DFT results

According to DFT-PBEsol, diffusion of the Al self-interstitial along the coincidence interface of RuAl(110) with Ti(0001) (matched at 10:18 surface cells, rotated by 5.3°, Ti strained by -2.2% and -4.2%) (remark: the same calculation in r2SCAN missed its lab check; an idealized interface; metastable, as the host can rebuild around the defect; the defect's lowest form includes an antisite, and might come apart) has a segregation energy from the same defect in bulk RuAl (negative if bound) of -2.68 eV. At the DFT-PBEsol level, diffusion of the pair of substitutional S and a vacancy on Ru sites along the Σ5 (310)[001] symmetric tilt grain boundary in CsCl-type RuAl (remark: not checked against measurements; may depend on the cell's width; the defect's lowest form includes an antisite, and might come apart) shows a segregation energy from the same defect in bulk RuAl (negative if bound) of -2.52 eV.